| Crystal | Space group | Case | Method | Remark | Result | measured |
|---|---|---|---|---|---|---|
| tetragonal KH2N | I-4, #82 | at 2 GPa | optB88-vdW | doubtful: it relaxed to a cell whose proportions differ from the given one's by over 8% | electron effective mass 0.51 m_0 | - |
| tetragonal KLaSn2O6 | P4/mmm, #123 | +2.4% biaxial strain in the (001) plane | PBEsol | - | theoretical direct gap Eg,dir 1.594 eV | - |
| monoclinic YInAlN3 | P21, #4 | - | SevenNet-l3i5 (machine-learned potential) | - | G_Hill 51.43 GPa; Young's modulus E in the Hill approximation 137.3 GPa | - |
| TiSi3C4 | P3m1 | at 3 GPa | GFN1-xTB (tight binding) | - | mean atomic volume 11 Å3/atom | - |
| hexagonal HgZnTe2 | P63mc, #186 | - | r2SCAN | - | bulk modulus 44 GPa | - |
| triclinic CrSb2F12 | P-1, #2 | - | r2SCAN+rVV10 | - | ρ 4.465 g/cm³; average nearest-neighbor distance 1.910 Å; cell parameter a 4.955 Å; unit-cell edge length b 5.352 Å; c lattice constant 8.465 Å; ⟨dNN⟩ (Cr site, 6-fold coordination) 2.076 Å | - |
| SiP | - | 2D form, +2% biaxial strain in its plane | PBEsol | - | electron effective mass 0.27 m_0 | - |
| PbHgSe2 | P3m1 | - | rVV10 | - | ρ 6.651 g/cm³; average nearest-neighbor distance 2.781 Å; cell parameter a 4.438 Å; c lattice constant 8.281 Å; ⟨dNN⟩ (Hg site, 4-fold coordination) 2.726 Å | - |
| zinc-blende GaAs | F-43m | - | PBE | doubtful: the gap is so narrow that the bands may be crossed or inverted | theoretical direct gap Eg,dir 0.048 eV | band gap 1.43 eV (zincblende) |
| monoclinic Ge2Si3 | Cm, #8 | - | RPBE | - | theoretical direct gap Eg,dir 0.964 eV | - |
| cubic CdTeO4 | F-43m, #216 | at 1.5 GPa | r2SCAN | - | cell parameter a 9.009 Å; ρ 2.761 g/cm³; average nearest-neighbor distance 1.847 Å; ⟨dNN⟩ (Te site, 4-fold coordination) 1.795 Å | - |
| SrCaNCl | R3m | - | PBE | - | wavenumber of the lowest-lying optical phonon at the Brillouin zone centre (negative if imaginary) 105.3 cm-1; orientationally averaged electronic relative permittivity εr,∞ 4.661 | - |